Compound; Case; Theory; Remark; Result
loss of one O atom from adsorbed MoO2Br2 to the Mo(321) surface, leaving MoOBr2* and O*, at a boron precoverage of 16.2 atoms per nm²; surface cell area 1.11 nm²; harmonic transition-state theory on rev-vdW-DF2; "this method missed its lab check on clean surfaces' barriers; the barrier may be too high, as the path starts above the reactants' lowest state; the surface itself rearranges; the layer rearranges into a higher form than its reference, and a lower one may exist; the search may have missed a lower arrangement of the layer; a lower path, on which other bonds change too, may exist; may be too fast, as any rise to the separated fragments isn't counted; further bonds break past the saddle"; log10 of the reaction probability per collision from the gas (300 °C) 0.0
the reaction Rh(EtCp)(chd)* → Rh(chd)* + (EtCp)* on Rh(211) precovered with 7.9 O per nm²; 1.78 nm² cell, chd: 1,3-cyclohexadiene; harmonic transition-state theory on optB88-vdW//rev-vdW-DF2; "the same calculation in rev-vdW-DF2 missed its lab check on clean surfaces' barriers; a lower path may have been missed; may be too fast, as any rise to the separated fragments isn't counted"; log10 of the reaction probability per collision from the gas (300 °C, if the layer doesn't block it) 0.0
reaction Ru(chd)(CO)3* → Ru(chd)(CO)2* + CO* on Ru(10-15) precovered with 11.8 H per nm²; 1.69 nm² cell, chd: 1,3-cyclohexadiene; harmonic transition-state theory on RPBE//rev-vdW-DF2; "no saddle, as the path falls straight to the products; may be too fast, as any rise to the separated fragments isn't counted"; log10 of the reaction probability per collision from the gas (300 °C, if the layer doesn't block it) -14.0
reaction Ir(EtCp)(chd)* → Ir(cyclo[C(CHCH3)CHCHCHCH])(chd)* + H* on Ir(111) precovered with 5.6 CO per nm²; 1.61 nm² cell, chd: 1,3-cyclohexadiene; harmonic transition-state theory on optB88-vdW//rev-vdW-DF2; "the same calculation in rev-vdW-DF2 missed its lab check on clean surfaces' barriers; any barrier to entering the layer is left out; may be too fast, as any rise to the separated fragments isn't counted"; log10 of the reaction probability per collision from the gas (300 °C, if the layer doesn't block it) -0.5